[PBEsol ΔSCF on r2SCAN+rVV10 geometries] pristine Pt(111), surface Pt atom (bonded to 9 Pt, and to C of the adsorbate; 0.1 Å above the adsorbate-free surface's top heavy atom; one of 5 alike) beside the adsorbed product of the step Co(C5H5)(CO)* → Co(C5H5)* + CO* (earlier: CoCp(CO)2 dissociates at its bond to CO), adsorbate coverage of 0.94 per nm² (remark: its lab check passed, but had no case like this; the program warned about the relaxation's electronic state; the product may have lower forms): core-level Pt 4f7/2 binding energy (from the Fermi level, calibrated to one measured line) = 71.15 eV, core-level Pt 4f7/2 binding-energy shift (relative to the substrate's own line) = 0.09 eV
[RPBE ΔSCF on r2SCAN+rVV10 geometries] pristine Rh(111), Pt atom (bonded to 4 C, and to 3 Rh of the surface) of intact adsorbed Pt(MeCp)Me3, adsorbate coverage of 1.01 per nm² (remark: its lab check passed, but had no case like this; partly dissociated, with a bond stretched by over 18%; its calibration, in a metal, may not carry over; less sure for a transition metal in a compound): core-level Pt 4f7/2 binding energy (from the Fermi level, calibrated to one measured line) = 72.36 eV